DFT results

NaAgF2 (R-3m)
functional: PBEsol
lowest q = 0 optical phonon frequency ν_opt (minus sign if imaginary): 91.35 cm-1
average high-frequency dielectric constant: 3.259
n_avg (long-wavelength limit, mean over directions): 1.805
ne − no: -0.235

BaSrNi2O6 (Fm-3m)
functional: r2SCAN
remark: doubtful
net spin moment: 0.28 μB/atom

AlInSe2 (Cm)
functional: r2SCAN
lowest q = 0 optical phonon frequency ν_opt (minus sign if imaginary): 23.80 cm-1

Mg4RbP3 (P4/mmm)
functional: PET-OMat-S (machine-learned potential)
formation energy from the elements: -0.65 eV per atom

AlRuSr2O6 (Fm-3m)
functional: r²SCAN+SOC
remark: not the ground state
net spin moment: 0.30 μB/atom

V4Pt (C2/m)
functional: HSE06
formation energy from the elements: -0.35 eV per atom

Bi2Mg4O (I4/mmm)
functional: MS-PBEl
formation energy from the elements: -0.85 eV per atom

PbZnCu2S4 (I-42m)
functional: SevenNet-0 (machine-learned potential)
mean atomic volume: 21.2 Å³/atom

Ca2NI (P6_3/mmc)
functional: r²SCAN+D3(BJ)-ATM
low-frequency dielectric constant: 13.2

Al3Cu2PtZr3 (P-62m)
functional: PBEsol
bulk modulus: 143 GPa

BeZn4Se2Te3 (Cm), at 2 GPa
functional: DD-r²SCANH
calculated lowest direct band-gap energy E_dir: 2.624 eV

Ca2SeTe (R-3m)
functional: rSCAN
mean atomic volume: 29.3 Å³/atom